Task: estimate the r2SCAN result for the Pb3Zr6N4 (0001) surface (P63/mmc).
Answer: work function 4.67 eV

Task: estimate the PBEsol result for the Pr3Si2 (10-11) surface (R-3).
Answer: work function 3.29 eV

Task: estimate the r2SCAN result for the (010) surface of Sc2CuAs (Cmcm).
Answer: work function 4.21 eV

Q: What does r2SCAN give for the (10-11) surface of Pd2Sn3 (P63/mmc)?
A: The work function is 4.40 eV.

Task: estimate the r2SCAN result for the (331) surface of LiPt2Al (Fm-3m).
Answer: work function 4.21 eV

Task: estimate the r2SCAN result for the HfTa2Ga4 (101) surface (I4/mmm).
Answer: work function 4.55 eV

Task: estimate the r2SCAN result for the Pt3AgSn4 (01-11) surface (P-3m1).
Answer: work function 4.39 eV

Q: What does r2SCAN give for the FeCo2Zn (311) surface (Fm-3m)?
A: The work function is 4.21 eV.

Task: estimate the r2SCAN result for the Sc2ZrN (105) surface (Immm).
Answer: work function 2.92 eV

Q: What does r2SCAN give for the SrZnSi (10-10) surface (P63/mmc)?
A: The work function is 3.27 eV.

Q: What does r2SCAN give for the Pr2NiSn6 (041) surface (Cmmm) (non-spin-polarized)?
A: The work function is 3.81 eV.

Q: What does r2SCAN give for the C49O (11-20) surface (R3m)?
A: The work function is 5.26 eV.

Task: estimate the r2SCAN result for the Mn2Fe3O2 (102) surface (I4/mmm).
Answer: work function 4.21 eV

Task: estimate the r2SCAN+rVV10 result for the Cu3Sn (30-31) surface (P63/mmc).
Answer: work function 4.62 eV

Q: What does r2SCAN give for the Rh4Ga2Al3 (001) surface (I4/mmm)?
A: The work function is 3.68 eV.

Task: estimate the r2SCAN result for the Co6Pt2Si (010) surface (Cmcm).
Answer: work function 4.90 eV

Q: What does r2SCAN give for the Zr5In7Ga5Sn3 (101) surface (F222)?
A: The work function is 4.11 eV.

Task: estimate the r2SCAN result for the Y3Ni4 (011) surface (Cmcm).
Answer: work function 3.02 eV

Task: estimate the r2SCAN result for the AgNi4O8 (301) surface (I4/m).
Answer: work function 5.95 eV

Task: estimate the r2SCAN result for the LaSc2O4 (001) surface (Cmcm).
Answer: work function 3.14 eV

Task: estimate the r2SCAN result for the (001) surface of NiTlBi2 (Pnma) (no spin).
Answer: work function 3.87 eV

Task: estimate the r2SCAN result for the Zr3In2C2 (0001) surface (R-3m).
Answer: work function 4.36 eV

Task: estimate the r2SCAN result for the (211) surface of IrOs2O6 (Pbcn).
Answer: work function 5.62 eV

Q: What does r2SCAN give for the Ni5Te3 (001) surface (Pmmn) (non-spin-polarized)?
A: The work function is 4.40 eV.

Task: estimate the r2SCAN result for the (110) surface of RhNb2O6 (P42/mnm).
Answer: work function 5.06 eV

Q: What does r2SCAN give for the YNi3Cu2 (20-21) surface (P6/mmm) (non-spin-polarized)?
A: The work function is 4.01 eV.

Q: What does r2SCAN give for the (31-2) surface of Pt8Al (C2/m)?
A: The work function is 5.53 eV.

Q: What does r2SCAN give for the Mo3GaSi5 (001) surface (Pnma)?
A: The work function is 4.45 eV.

Task: estimate the r2SCAN result for the (01-18) surface of ScTi3C4 (R-3m).
Answer: work function 4.74 eV

Q: What does r2SCAN give for the Sc2TiN3 (131) surface (C2/m)?
A: The work function is 2.39 eV.

Task: estimate the r2SCAN result for the Mn3N (10-10) surface (P6322).
Answer: work function 3.40 eV

Task: estimate the r2SCAN result for the (20-21) surface of Ni3ZnGa2 (P6/mmm) (no spin).
Answer: work function 4.54 eV